monoclinic NiPt3Te8 (space group C2/m)
functional: r2SCAN+rVV10
E_f: -0.38 eV/atom

monoclinic ScHf2TiP4 (space group P2/m)
functional: r2SCAN
E_f: -1.42 eV/atom

monoclinic BaAl2P2 (space group P21/c)
functional: r2SCAN
E_f: -0.91 eV/atom

tetragonal Ca2Pd3Ga4Ge (space group P-4m2)
functional: r2SCAN
E_f: -0.66 eV/atom

orthorhombic NdAu2In4 (space group Pnma)
functional: r2SCAN
E_f: -0.53 eV/atom

orthorhombic W3Mo2Cr (space group Cmmm)
functional: r2SCAN
E_f: 0.08 eV/atom

triclinic Mn2Pd5Pt2 (space group P-1)
functional: r2SCAN
E_f: -0.34 eV/atom

hexagonal Mo4ZnAlC2 (space group P-6m2)
functional: r2SCAN
E_f: -0.10 eV/atom

orthorhombic Zn3Mn2O7 (space group Cmc21)
functional: r2SCAN+U
E_f: -1.74 eV/atom

tetragonal SrRhSn (space group P4/nmm)
functional: r2SCAN+rVV10
E_f: -0.68 eV/atom

monoclinic K3Tm2ScSe6 (space group C2/m)
functional: r2SCAN+rVV10
E_f: -1.99 eV/atom

tetragonal Nb2Ir2InBi (space group I-42d)
functional: r2SCAN
E_f: -0.40 eV/atom

CsGaZrBr6 (space group P-31c)
functional: r2SCAN+rVV10
E_f: -1.45 eV/atom

orthorhombic Zr2SeS3 (space group Pmn21)
functional: r2SCAN+rVV10
E_f: -1.73 eV/atom

HfCuAl (space group P-6m2)
functional: r2SCAN
E_f: -0.38 eV/atom

monoclinic K2GeO2S (space group C2/m)
functional: r2SCAN
E_f: -1.64 eV/atom